Simulation summary

We ran DFT (PBEsol) on Sc2Te in #164 and found that its formation energy is -0.63 eV/atom.
When MgLa2VO6 in R-3 is calculated with MS-PBEl (remark: doubtful: it includes the strain energy of another functional's geometry), the formation energy is -3.06 eV/atom.